Simulation summary

HfV3C [Pnma] / r2SCAN meta-GGA / ΔHf -0.34 eV per atom
hexagonal yttrium niobium selenide (YNb3Se6) [P6_322, hexagonal], (0001) slab / r2SCAN meta-GGA (remark: may be polar) / E_surf 1.16 J m⁻²
Li3Ga3N4 [R3m] / HSE06 hybrid DFT / ΔHf -0.48 eV per atom
orthorhombic AcCdSbSe [Pmmn, orthorhombic], (011) slab / r2SCAN+rVV10 / E_surf 0.65 J m⁻²